Calculated properties

When BaMnIrP2 (I-4m2) is calculated with r²SCAN, the largest spin magnetic moment in an atom-centered sphere is 2.97 Bohr magnetons.